DFT results

r2SCAN gives Hf in P63/mmc (in tension along [2-1-10], other stresses relaxed) a separation of the neighboring hafnium atoms pulled apart most under tensile loading to 0% strain of 3.194 angstrom, a separation of the neighboring hafnium atoms pulled apart most under tensile loading to 1% strain of 3.226 angstrom, a separation of the neighboring hafnium atoms pulled apart most under tensile loading to 2.5% strain of 3.274 angstrom, a separation of the neighboring hafnium atoms pulled apart most under tensile loading to 5% strain of 3.354 angstrom, a separation of the neighboring hafnium atoms pulled apart most under tensile loading to 6.2% strain of 3.394 angstrom and a separation of the neighboring hafnium atoms pulled apart most under tensile loading to 6.9% strain of 3.416 angstrom.